DFT results

When a single Cu adatom on Ta-substituted W(110) (Ta in 1/4 of the top layer) is calculated with r2SCAN+rVV10 (remark: not checked against measurements; the added element's arrangement is assumed), the ΔE_hop, easy direction is 0.495 eV.

We ran r2SCAN+rVV10 on a single Ru adatom on Ag-substituted Cu(100) (Ag in 1/4 of the top layer) (remark: not checked against measurements; the adatom is metastable, as it's lower once it enters or rearranges the surface; the added element's arrangement is assumed) and found that its ΔE_hop, easy direction is 0.611 eV and its activation barrier for atomic exchange between the adatom and the surface layer is 0.421 eV.